Computed values

We ran HSE06 on r2SCAN geometries on a Zn atom (bonded to 4 O at 1.92 to 1.98 Å) in non-crystalline InGaZnO₄ formed by cooling at 3 kelvin per picosecond (undefected host, quenched structure no. 1) (remark: such values missed their lab check; a learned potential made the glass) and found that its quadrupole coupling C_Q of ⁶⁷Zn is -16.5 MHz.